Simulation summary

r2SCAN with HSE06 band edges predicts that H incorporated on the O sublattice in orthorhombic zirconium dioxide (Pca2_1) (site 4a at 0.13 0.43 0.36, in the growth that favours it most) (remark: further charges may be stable) has an E_f(q = +1, E_F = E_VBM) of -3.52 eV, an E_f(q = 0, E_F = E_VBM) of 1.22 eV and an E_f(q = -1, E_F = E_VBM) of 6.04 eV.

r2SCAN+rVV10 with HSE06 band edges gives O incorporated on the Te sublattice in orthorhombic Ba2Ge2Te5 (Pna2_1) (site 4a at 0.06 0.68 0.95, in the growth that favours it most) an E_f(q = +2, E_F = E_VBM) of 1.61 eV, an E_f(q = 0, E_F = E_VBM) of 1.13 eV, an E_f(q = -1, E_F = E_VBM) of 2.65 eV and an E_f(q = -2, E_F = E_VBM) of 3.69 eV.